Relaxed structures from a DFT study of AlH(CH3)2Cl adsorbed on Al-terminated Ni2Al3(10-11)

They can include metastable forms and reference structures, such as a clean host or a free molecule. Learned potentials proposed many of the starting structures, and made any amorphous part.

A slab (Al61C2ClH7Ni30), relaxed in rev-vdW-DF2 with the first 50 atoms held:
101
Lattice="11.7163 0 0 -5.5533 10.3166 0 0 0 27.5" pbc="T T F"
Al 5.361 1.13 6
Al 1.908 3.193 6
Al -1.546 5.256 6
Al 6.716 7.32 6
Al 3.262 9.383 6
Al 2.685 0.572 6.108
Al 8.154 1.882 6.054
Al -0.769 2.635 6.108
Al 4.7 3.946 6.054
Al 7.493 4.698 6.108
Al 1.246 6.009 6.054
Al 4.039 6.762 6.108
Al -2.208 8.072 6.054
Al 0.585 8.825 6.108
Al 6.055 10.136 6.054
Ni 9.837 0.777 7.418
Ni 6.383 2.841 7.418
Ni 2.929 4.904 7.418
Ni -0.524 6.967 7.418
Ni -3.978 9.031 7.418
Ni 7.162 0.221 7.528
Ni 3.708 2.284 7.528
Ni 0.254 4.348 7.528
Ni -3.2 6.411 7.528
Ni 5.063 8.474 7.528
Al 2.598 0.427 8.839
Al -0.856 2.49 8.839
Al 7.407 4.553 8.839
Al 3.953 6.617 8.839
Al 0.499 8.68 8.839
Al 5.391 1.179 8.892
Al 8.184 1.932 8.946
Al 1.937 3.243 8.892
Al 4.73 3.995 8.946
Al -1.517 5.306 8.892
Al 1.276 6.059 8.946
Al 6.746 7.369 8.892
Al -2.178 8.122 8.946
Al 3.292 9.433 8.892
Al 6.085 10.185 8.946
Ni 7.074 0.074 10.257
Ni 3.62 2.138 10.257
Ni 0.166 4.201 10.257
Ni -3.287 6.264 10.257
Ni 4.975 8.328 10.257
Ni 0.945 1.582 10.366
Ni 9.207 3.645 10.366
Ni 5.753 5.708 10.366
Ni 2.299 7.771 10.366
Ni -1.155 9.835 10.366
Al 8.11 1.802 11.642
Al 1.196 5.932 11.642
Al -2.258 7.991 11.636
Al 6.007 10.052 11.635
Al 2.627 0.476 11.748
Al 5.442 1.224 11.741
Al -0.841 2.505 11.712
Al 1.953 3.31 11.74
Al 4.639 3.844 11.691
Al 7.415 4.557 11.697
Al 3.952 6.626 11.697
Al 0.505 8.7 11.712
Al -1.497 5.346 11.777
Al 6.767 7.405 11.754
Al 3.317 9.469 11.777
Ni 0.857 1.377 13.227
Ni 9.106 3.449 13.214
Ni 5.656 5.545 13.171
Ni 2.174 7.59 13.214
Ni -3.948 9.082 13.221
Ni -1.293 9.661 13.227
Ni 9.872 0.874 13.277
Ni 6.399 2.953 13.283
Ni 3.022 4.971 13.284
Ni -0.456 7.044 13.277
Al 5.213 1.212 14.403
Al 7.922 1.591 14.399
Al -0.668 2.721 14.448
Al 2.05 3.101 14.403
Al 7.563 4.785 14.434
Al 1.1 5.667 14.399
Al 4.082 6.864 14.434
Al -2.379 7.763 14.396
Al 0.613 8.956 14.448
Al 5.863 9.838 14.396
Al -1.529 5.223 14.487
Al 6.705 7.301 14.46
Al 3.225 9.383 14.487
Al 2.597 0.424 14.624
Al 4.672 3.899 14.681
H 2.562 0.369 16.296
Al 3.49 1.917 16.791
Cl 4.897 4.273 16.889
H 1.78 3.842 17.4
H 5.984 1.349 17.451
H 1.036 2.236 17.626
H -0.605 10.22 17.595
C 4.981 0.996 17.728
C 1.974 2.807 17.718
H 4.849 1.211 18.804
H 2.247 2.846 18.788

A slab (Al61C2ClH7Ni30), relaxed in rev-vdW-DF2 with the first 50 atoms held:
101
Lattice="11.7163 0 0 -5.5533 10.3166 0 0 0 27.5" pbc="T T F"
Al 5.361 1.13 6
Al 1.908 3.193 6
Al -1.546 5.256 6
Al 6.716 7.32 6
Al 3.262 9.383 6
Al 2.685 0.572 6.108
Al 8.154 1.882 6.054
Al -0.769 2.635 6.108
Al 4.7 3.946 6.054
Al 7.493 4.698 6.108
Al 1.246 6.009 6.054
Al 4.039 6.762 6.108
Al -2.208 8.072 6.054
Al 0.585 8.825 6.108
Al 6.055 10.136 6.054
Ni 9.837 0.777 7.418
Ni 6.383 2.841 7.418
Ni 2.929 4.904 7.418
Ni -0.524 6.967 7.418
Ni -3.978 9.031 7.418
Ni 7.162 0.221 7.528
Ni 3.708 2.284 7.528
Ni 0.254 4.348 7.528
Ni -3.2 6.411 7.528
Ni 5.063 8.474 7.528
Al 2.598 0.427 8.839
Al -0.856 2.49 8.839
Al 7.407 4.553 8.839
Al 3.953 6.617 8.839
Al 0.499 8.68 8.839
Al 5.391 1.179 8.892
Al 8.184 1.932 8.946
Al 1.937 3.243 8.892
Al 4.73 3.995 8.946
Al -1.517 5.306 8.892
Al 1.276 6.059 8.946
Al 6.746 7.369 8.892
Al -2.178 8.122 8.946
Al 3.292 9.433 8.892
Al 6.085 10.185 8.946
Ni 7.074 0.074 10.257
Ni 3.62 2.138 10.257
Ni 0.166 4.201 10.257
Ni -3.287 6.264 10.257
Ni 4.975 8.328 10.257
Ni 0.945 1.582 10.366
Ni 9.207 3.645 10.366
Ni 5.753 5.708 10.366
Ni 2.299 7.771 10.366
Ni -1.155 9.835 10.366
Al 4.665 3.861 11.641
Al 1.195 5.925 11.646
Al -2.262 7.994 11.636
Al 6.001 10.058 11.64
Al 2.609 0.455 11.718
Al 8.099 1.787 11.678
Al -0.842 2.514 11.729
Al 1.978 3.288 11.749
Al 7.422 4.567 11.714
Al 3.964 6.635 11.705
Al 0.517 8.712 11.722
Al 5.413 1.228 11.753
Al -1.5 5.357 11.754
Al 6.767 7.409 11.773
Al 3.324 9.473 11.755
Ni 0.828 1.397 13.216
Ni 9.111 3.452 13.227
Ni 5.642 5.527 13.206
Ni 2.178 7.577 13.207
Ni -1.272 9.645 13.194
Ni 9.855 0.872 13.28
Ni 6.455 2.908 13.281
Ni 2.997 4.993 13.26
Ni -0.474 7.051 13.254
Ni -3.936 9.115 13.271
Al 5.39 1.083 14.434
Al 1.912 3.179 14.432
Al 4.547 3.649 14.406
Al -1.543 5.237 14.438
Al 1.076 5.707 14.425
Al 4.086 6.869 14.449
Al -2.375 7.787 14.408
Al 3.184 9.403 14.432
Al 5.853 9.841 14.394
Al 2.733 0.646 14.468
Al 7.54 4.774 14.457
Al 6.707 7.301 14.482
Al 0.597 8.862 14.492
Al 8.038 1.712 14.604
Al -0.741 2.645 14.55
H -0.749 2.452 16.237
Cl 8.049 2.1 16.975
H 4.845 9.822 17.399
Al 10.235 2.075 17.726
C 10.737 0.23 18.159
H 0.115 0.125 18.251
H -1.583 4.572 18.341
C -1.255 3.656 18.857
H -0.199 3.795 19.141
H 4.746 10.23 19.12
H -1.836 3.575 19.789

A slab (Al61C2ClH7Ni30), relaxed in rev-vdW-DF2 with the first 50 atoms held:
101
Lattice="11.7163 0 0 -5.5533 10.3166 0 0 0 27.5" pbc="T T F"
Al 5.361 1.13 6
Al 1.908 3.193 6
Al -1.546 5.256 6
Al 6.716 7.32 6
Al 3.262 9.383 6
Al 2.685 0.572 6.108
Al 8.154 1.882 6.054
Al -0.769 2.635 6.108
Al 4.7 3.946 6.054
Al 7.493 4.698 6.108
Al 1.246 6.009 6.054
Al 4.039 6.762 6.108
Al -2.208 8.072 6.054
Al 0.585 8.825 6.108
Al 6.055 10.136 6.054
Ni 9.837 0.777 7.418
Ni 6.383 2.841 7.418
Ni 2.929 4.904 7.418
Ni -0.524 6.967 7.418
Ni -3.978 9.031 7.418
Ni 7.162 0.221 7.528
Ni 3.708 2.284 7.528
Ni 0.254 4.348 7.528
Ni -3.2 6.411 7.528
Ni 5.063 8.474 7.528
Al 2.598 0.427 8.839
Al -0.856 2.49 8.839
Al 7.407 4.553 8.839
Al 3.953 6.617 8.839
Al 0.499 8.68 8.839
Al 5.391 1.179 8.892
Al 8.184 1.932 8.946
Al 1.937 3.243 8.892
Al 4.73 3.995 8.946
Al -1.517 5.306 8.892
Al 1.276 6.059 8.946
Al 6.746 7.369 8.892
Al -2.178 8.122 8.946
Al 3.292 9.433 8.892
Al 6.085 10.185 8.946
Ni 7.074 0.074 10.257
Ni 3.62 2.138 10.257
Ni 0.166 4.201 10.257
Ni -3.287 6.264 10.257
Ni 4.975 8.328 10.257
Ni 0.945 1.582 10.366
Ni 9.207 3.645 10.366
Ni 5.753 5.708 10.366
Ni 2.299 7.771 10.366
Ni -1.155 9.835 10.366
Al 8.11 1.801 11.642
Al 1.196 5.932 11.642
Al -2.258 7.991 11.636
Al 6.007 10.052 11.636
Al 2.627 0.475 11.748
Al 5.442 1.224 11.74
Al -0.841 2.505 11.712
Al 1.953 3.309 11.74
Al 4.639 3.843 11.691
Al 7.415 4.557 11.697
Al 3.952 6.626 11.697
Al 0.505 8.7 11.712
Al -1.497 5.346 11.778
Al 6.767 7.405 11.754
Al 3.317 9.469 11.777
Ni 0.857 1.377 13.227
Ni 9.106 3.449 13.214
Ni 5.655 5.545 13.171
Ni 2.174 7.589 13.214
Ni -3.947 9.082 13.221
Ni -1.293 9.661 13.226
Ni 9.872 0.873 13.277
Ni 6.399 2.953 13.283
Ni 3.022 4.971 13.283
Ni -0.456 7.044 13.277
Al 5.213 1.211 14.403
Al 7.922 1.592 14.399
Al -0.667 2.721 14.448
Al 2.05 3.101 14.403
Al 7.562 4.784 14.434
Al 1.1 5.666 14.399
Al 4.082 6.864 14.434
Al -2.379 7.763 14.396
Al 0.613 8.955 14.448
Al 5.864 9.838 14.396
Al -1.529 5.224 14.487
Al 6.705 7.3 14.46
Al 3.225 9.383 14.487
Al 2.597 0.425 14.624
Al 4.673 3.898 14.683
H 2.562 0.367 16.296
Al 3.488 1.913 16.792
Cl 4.9 4.272 16.89
H 5.986 1.341 17.438
H 1.81 3.849 17.44
H 1.024 2.254 17.587
H -0.608 10.218 17.599
C 4.983 0.995 17.726
C 1.971 2.798 17.722
H 4.862 1.218 18.801
H 2.218 2.788 18.799

A slab (Al61C2ClH7Ni30), relaxed in rev-vdW-DF2 with the first 50 atoms held:
101
Lattice="11.7163 0 0 -5.5533 10.3166 0 0 0 27.5" pbc="T T F"
Al 5.361 1.13 6
Al 1.908 3.193 6
Al -1.546 5.256 6
Al 6.716 7.32 6
Al 3.262 9.383 6
Al 2.685 0.572 6.108
Al 8.154 1.882 6.054
Al -0.769 2.635 6.108
Al 4.7 3.946 6.054
Al 7.493 4.698 6.108
Al 1.246 6.009 6.054
Al 4.039 6.762 6.108
Al -2.208 8.072 6.054
Al 0.585 8.825 6.108
Al 6.055 10.136 6.054
Ni 9.837 0.777 7.418
Ni 6.383 2.841 7.418
Ni 2.929 4.904 7.418
Ni -0.524 6.967 7.418
Ni -3.978 9.031 7.418
Ni 7.162 0.221 7.528
Ni 3.708 2.284 7.528
Ni 0.254 4.348 7.528
Ni -3.2 6.411 7.528
Ni 5.063 8.474 7.528
Al 2.598 0.427 8.839
Al -0.856 2.49 8.839
Al 7.407 4.553 8.839
Al 3.953 6.617 8.839
Al 0.499 8.68 8.839
Al 5.391 1.179 8.892
Al 8.184 1.932 8.946
Al 1.937 3.243 8.892
Al 4.73 3.995 8.946
Al -1.517 5.306 8.892
Al 1.276 6.059 8.946
Al 6.746 7.369 8.892
Al -2.178 8.122 8.946
Al 3.292 9.433 8.892
Al 6.085 10.185 8.946
Ni 7.074 0.074 10.257
Ni 3.62 2.138 10.257
Ni 0.166 4.201 10.257
Ni -3.287 6.264 10.257
Ni 4.975 8.328 10.257
Ni 0.945 1.582 10.366
Ni 9.207 3.645 10.366
Ni 5.753 5.708 10.366
Ni 2.299 7.771 10.366
Ni -1.155 9.835 10.366
Al 8.103 1.798 11.646
Al 4.646 3.868 11.636
Al 1.192 5.931 11.64
Al 6.019 10.051 11.641
Al 2.614 0.441 11.714
Al -0.845 2.509 11.705
Al 7.425 4.586 11.722
Al 3.963 6.645 11.717
Al -2.263 7.977 11.678
Al 0.512 8.704 11.728
Al 3.333 9.478 11.749
Al 5.409 1.23 11.754
Al 1.959 3.282 11.773
Al -1.484 5.346 11.756
Al 6.768 7.418 11.753
Ni 0.834 1.401 13.206
Ni 9.086 3.451 13.208
Ni 5.637 5.519 13.194
Ni 2.183 7.587 13.214
Ni -1.251 9.643 13.227
Ni 9.905 0.866 13.259
Ni 6.434 2.925 13.255
Ni 2.972 4.989 13.271
Ni -0.507 7.061 13.278
Ni -3.907 9.098 13.28
Al 5.364 1.111 14.437
Al 7.984 1.58 14.425
Al -0.723 2.741 14.449
Al 4.533 3.661 14.408
Al -1.622 5.277 14.436
Al 1.046 5.718 14.397
Al 6.745 7.274 14.434
Al 3.267 9.369 14.431
Al 5.902 9.839 14.406
Al 2.731 0.647 14.456
Al 1.898 3.176 14.481
Al 7.506 4.737 14.492
Al 4.088 6.836 14.468
Al 0.614 8.837 14.547
Al -2.323 7.903 14.604
H 0.606 8.619 16.229
Cl -2.321 8.293 16.973
H 0.1 5.802 17.561
Al -0.139 8.371 17.736
H 5.246 0.588 18.142
C 0.381 6.568 18.302
H 1.471 6.497 18.456
C 0.056 10.046 18.729
H 1.112 10.24 18.979
H -0.1 6.289 19.254
H -0.508 10.03 19.675

A slab (Al61C2ClH7Ni30), relaxed in rev-vdW-DF2 with the first 50 atoms held:
101
Lattice="11.7163 0 0 -5.5533 10.3166 0 0 0 27.5" pbc="T T F"
Al 5.361 1.13 6
Al 1.908 3.193 6
Al -1.546 5.256 6
Al 6.716 7.32 6
Al 3.262 9.383 6
Al 2.685 0.572 6.108
Al 8.154 1.882 6.054
Al -0.769 2.635 6.108
Al 4.7 3.946 6.054
Al 7.493 4.698 6.108
Al 1.246 6.009 6.054
Al 4.039 6.762 6.108
Al -2.208 8.072 6.054
Al 0.585 8.825 6.108
Al 6.055 10.136 6.054
Ni 9.837 0.777 7.418
Ni 6.383 2.841 7.418
Ni 2.929 4.904 7.418
Ni -0.524 6.967 7.418
Ni -3.978 9.031 7.418
Ni 7.162 0.221 7.528
Ni 3.708 2.284 7.528
Ni 0.254 4.348 7.528
Ni -3.2 6.411 7.528
Ni 5.063 8.474 7.528
Al 2.598 0.427 8.839
Al -0.856 2.49 8.839
Al 7.407 4.553 8.839
Al 3.953 6.617 8.839
Al 0.499 8.68 8.839
Al 5.391 1.179 8.892
Al 8.184 1.932 8.946
Al 1.937 3.243 8.892
Al 4.73 3.995 8.946
Al -1.517 5.306 8.892
Al 1.276 6.059 8.946
Al 6.746 7.369 8.892
Al -2.178 8.122 8.946
Al 3.292 9.433 8.892
Al 6.085 10.185 8.946
Ni 7.074 0.074 10.257
Ni 3.62 2.138 10.257
Ni 0.166 4.201 10.257
Ni -3.287 6.264 10.257
Ni 4.975 8.328 10.257
Ni 0.945 1.582 10.366
Ni 9.207 3.645 10.366
Ni 5.753 5.708 10.366
Ni 2.299 7.771 10.366
Ni -1.155 9.835 10.366
Al 8.096 1.811 11.641
Al 1.203 5.926 11.639
Al -2.25 7.987 11.636
Al 6.005 10.05 11.646
Al 2.618 0.459 11.722
Al -0.845 2.509 11.705
Al 4.643 3.852 11.678
Al 7.412 4.574 11.714
Al 3.967 6.64 11.729
Al 0.519 8.703 11.718
Al 3.312 9.49 11.749
Al 5.423 1.222 11.754
Al 1.957 3.291 11.754
Al -1.493 5.343 11.773
Al 6.782 7.408 11.754
Ni 0.831 1.382 13.206
Ni 9.1 3.462 13.206
Ni 5.629 5.532 13.228
Ni 2.192 7.581 13.216
Ni -1.266 9.642 13.194
Ni 9.883 0.88 13.259
Ni 6.408 2.936 13.283
Ni 3.004 4.964 13.28
Ni -0.471 7.045 13.271
Ni -3.929 9.114 13.254
Al 5.305 1.133 14.435
Al 7.965 1.607 14.407
Al -0.697 2.727 14.448
Al 1.963 3.133 14.43
Al 1.082 5.69 14.393
Al 6.697 7.313 14.438
Al -2.379 7.79 14.408
Al 3.247 9.381 14.431
Al 5.869 9.842 14.424
Al 2.711 0.599 14.493
Al 7.537 4.775 14.458
Al -1.559 5.24 14.482
Al 4.034 6.792 14.55
Al 0.627 8.903 14.468
Al 4.605 3.764 14.607
H 3.878 6.703 16.238
Cl 4.922 3.963 16.98
H 1.508 4.755 17.331
Al 3.829 5.862 17.716
C 1.952 5.429 18.083
H 1.333 6.343 18.114
H 6.045 6.957 18.438
C 5.061 6.804 18.909
H 1.843 4.934 19.061
H 4.667 7.796 19.183
H 5.227 6.248 19.845
